Simulation summary

amorphous indium-gallium oxide (2:1 In:Ga), Ga atom (bonded to 4 O; 3.23 Å from the defect) at an O vacancy with one H 2.6 Å away (charge -1; as H on metal; the missing O was bonded to 2 In and 1 Ga; the metals nearest to the vacant site are In at 1.4 Å, In at 1.9 Å, Ga at 2.2 Å, In at 3.4 Å and In at 3.4 Å)
functional: LAK on r2SCAN geometries
remark: such values missed their lab check; a learned potential made the glass; metals trap two of the electrons, and in HSE06 such forms are almost never as stable as charge +1
quadrupole coupling C_Q of ⁷¹Ga: 22.3 MHz

amorphous In-Ga-Zn-O (In:Ga:Zn = 1:4:1), Ga atom (bonded to 5 O; 3.14 Å from the defect) at interstitial H (charge -1; as H on metal; nearest metals Zn at 1.8 Å, In at 1.9 Å, Ga at 2.9 Å, Zn at 2.9 Å and In at 3.1 Å)
functional: LAK on r2SCAN geometries
remark: such values missed their lab check; a learned potential made the glass; usually not the lowest form at this charge
quadrupole coupling C_Q of ⁷¹Ga: 13.0 MHz

amorphous gallium-zinc oxide (1:1 Ga:Zn), Ga atom (bonded to 4 O; 3.83 Å from the defect) at an O vacancy holding one H (charge -1; as H on metal; the missing O was bonded to 1 Ga and 3 Zn; nearest metals Zn at 1.7 Å, Ga at 1.7 Å, Zn at 1.8 Å, Zn at 2.1 Å and Zn at 3.7 Å)
functional: r2SCAN
remark: such values missed their lab check; a learned potential made the glass; it may ionize in a larger cell; metals trap two of the electrons
quadrupole coupling C_Q of ⁷¹Ga: -17.8 MHz
field-gradient asymmetry η: 0.76

amorphous In-Ga-Zn-O (In:Ga:Zn = 2:3:1), Ga atom (bonded to 4 O; 3.50 Å from the defect) at interstitial H (charge +1; as a hydroxyl; nearest metals Ga at 2.5 Å, In at 2.6 Å, In at 2.8 Å, In at 2.8 Å and In at 3.1 Å)
functional: r2SCAN
remark: such values missed their lab check; a learned potential made the glass
quadrupole coupling C_Q of ⁷¹Ga: -17.0 MHz
field-gradient asymmetry η: 0.36

amorphous gallium-zinc oxide (2:1 Ga:Zn), Ga atom (neighbours O at 1.80, 1.87, 1.88 and 1.88 Å; nearest metal Ga at 2.87 Å; 2.11 Å from the defect) at an O vacancy (charge +2; the missing O was bonded to 2 Ga and 2 Zn; nearest metals Ga at 2.1 Å, Zn at 2.2 Å, Ga at 2.4 Å, Ga at 3.5 Å and Zn at 3.5 Å)
functional: r2SCAN
remark: such values missed their lab check; a learned potential made the glass; includes a lasting rearrangement of the glass
quadrupole coupling C_Q of ⁷¹Ga: 29.0 MHz
field-gradient asymmetry η: 0.78

amorphous In-Ga-Zn oxide (In:Ga:Zn = 1:2:1), Ga atom (bonded to 5 O; 3.73 Å from the defect) at interstitial H (charge -1; as H on metal; nearest metals In at 1.7 Å, Ga at 1.8 Å, Ga at 2.5 Å, Zn at 3.1 Å and Ga at 3.4 Å)
functional: r2SCAN
remark: such values missed their lab check; a learned potential made the glass; usually not the lowest form at this charge; includes a lasting rearrangement of the glass
quadrupole coupling C_Q of ⁷¹Ga: 10.2 MHz
field-gradient asymmetry η: 0.03

amorphous gallium-zinc oxide (5:1 Ga:Zn), Ga atom (bonded to 4 O; 3.51 Å from the defect) at an O vacancy (charge 0; the missing O was bonded to 3 Ga; nearest metals Ga at 1.5 Å, Ga at 1.8 Å, Ga at 2.4 Å, Zn at 3.2 Å and Ga at 3.5 Å)
functional: HSE06 on r2SCAN geometries
remark: such values missed their lab check; a learned potential made the glass; the sign means little, as η is near 1
quadrupole coupling C_Q of ⁷¹Ga: -22.0 MHz

amorphous In-Ga-Zn oxide (In:Ga:Zn = 3:2:1), Ga atom (neighbours O at 1.84, 1.90, 1.93 and 1.95 Å; H at 1.69 Å; nearest metal Zn at 2.93 Å; 1.69 Å from the defect) at an O vacancy with one H 6.8 Å away (charge +1; as H on metal; the missing O was bonded to 2 In, 1 Ga and 1 Zn; the metals nearest to the vacant site are Zn at 1.9 Å, In at 1.9 Å, Ga at 2.3 Å, In at 2.5 Å and In at 3.4 Å)
functional: HSE06 on r2SCAN geometries
remark: such values missed their lab check; a learned potential made the glass; includes a lasting rearrangement of the glass
quadrupole coupling C_Q of ⁷¹Ga: -12.8 MHz
field-gradient asymmetry η: 0.73

amorphous indium-gallium oxide (1:1 In:Ga), Ga atom (bonded to 4 O; 2.85 Å from the defect) at an O vacancy with one H 2.5 Å away (charge -1; as H on metal; the missing O was bonded to 3 In; the metals nearest to the vacant site are In at 1.6 Å, In at 1.9 Å, In at 2.2 Å, Ga at 3.2 Å and In at 3.5 Å)
functional: HSE06 on r2SCAN geometries
remark: such values missed their lab check; a learned potential made the glass; metals trap two of the electrons, and in HSE06 such forms are almost never as stable as charge +1; the sign means little, as η is near 1
quadrupole coupling C_Q of ⁷¹Ga: -21.0 MHz

amorphous In-Ga-Zn-O (In:Ga:Zn = 1:1:2), Ga atom (bonded to 4 O; 3.00 Å from the defect) at an O vacancy (charge +2; the missing O was bonded to 2 In, 1 Ga and 1 Zn; nearest metals In at 2.3 Å, Zn at 2.5 Å, Ga at 2.8 Å, In at 2.8 Å and Ga at 3.0 Å)
functional: LAK on r2SCAN geometries
remark: such values missed their lab check; a learned potential made the glass
quadrupole coupling C_Q of ⁷¹Ga: 13.0 MHz

amorphous In-Ga-Zn oxide (In:Ga:Zn = 2:1:3), Ga atom (bonded to 4 O; 2.96 Å from the defect) at an O vacancy holding one H (charge -1; as H on metal; the missing O was bonded to 1 In and 3 Zn; nearest metals In at 1.6 Å, Zn at 2.0 Å, Zn at 2.0 Å, Zn at 2.2 Å and Zn at 3.1 Å)
functional: r2SCAN
remark: such values missed their lab check; a learned potential made the glass; it may ionize in a larger cell; metals trap two of the electrons, and in HSE06 such forms are almost never as stable as charge +1
quadrupole coupling C_Q of ⁷¹Ga: -15.7 MHz
field-gradient asymmetry η: 0.70

amorphous In-Ga-Zn oxide (In:Ga:Zn = 4:1:1), Ga atom (bonded to 4 O; 3.93 Å from the defect) at an O vacancy holding one H (charge -1; as H on metal; the missing O was bonded to 3 In and 1 Zn; nearest metals In at 1.9 Å, Zn at 2.2 Å, In at 2.3 Å, In at 2.5 Å and Ga at 3.2 Å)
functional: LAK on r2SCAN geometries
remark: such values missed their lab check; a learned potential made the glass; it may ionize in a larger cell; metals trap two of the electrons, and in HSE06 such forms are almost never as stable as charge +1
quadrupole coupling C_Q of ⁷¹Ga: 22.0 MHz

amorphous indium-gallium oxide (1:5 In:Ga), Ga atom (bonded to 4 O; to 5 O without the defect; 3.37 Å from the defect) at an O vacancy (charge +2; the missing O was bonded to 3 Ga; nearest metals Ga at 2.1 Å, Ga at 2.5 Å, Ga at 2.8 Å, Ga at 3.1 Å and Ga at 3.2 Å)
functional: LAK on r2SCAN geometries
remark: such values missed their lab check; a learned potential made the glass; the sign means little, as η is near 1
quadrupole coupling C_Q of ⁷¹Ga: -18.1 MHz

amorphous Ga2O3, Ga atom (bonded to 4 O at 1.80 to 1.83 Å), defect-free, quenched sample 7
functional: HSE06 on r2SCAN geometries
remark: such values missed their lab check; a learned potential made the glass
quadrupole coupling C_Q of ⁷¹Ga: 13.8 MHz

amorphous In-Ga-Zn-O (In:Ga:Zn = 1:3:6), Ga atom (bonded to 5 O; 2.38 Å from the defect) at interstitial H (charge +1; as a hydroxyl; nearest metals Ga at 2.4 Å, Zn at 2.6 Å, Zn at 2.6 Å, Ga at 2.8 Å and Zn at 3.1 Å)
functional: HSE06 on r2SCAN geometries
remark: such values missed their lab check; a learned potential made the glass
quadrupole coupling C_Q of ⁷¹Ga: 8.8 MHz

amorphous In-Ga-Zn-O (In:Ga:Zn = 3:1:2), Ga atom (bonded to 5 O; to 4 O without the defect; 2.88 Å from the defect) at interstitial H (charge -1; as a hydroxyl; nearest metals Zn at 2.4 Å, Zn at 2.5 Å, Ga at 2.9 Å, Ga at 3.2 Å and In at 3.3 Å)
functional: LAK on r2SCAN geometries
remark: such values missed their lab check; a learned potential made the glass; it may ionize in a larger cell; metals trap two of the electrons, and in HSE06 such forms are almost never as stable as charge +1; includes a lasting rearrangement of the glass
quadrupole coupling C_Q of ⁷¹Ga: 5.1 MHz

amorphous In-Ga oxide (In:Ga = 1:2), Ga atom (bonded to 4 O at 1.78 to 1.93 Å), defect-free, quenched sample 4
functional: r2SCAN
remark: such values missed their lab check; a learned potential made the glass
quadrupole coupling C_Q of ⁷¹Ga: 20.5 MHz
field-gradient asymmetry η: 0.75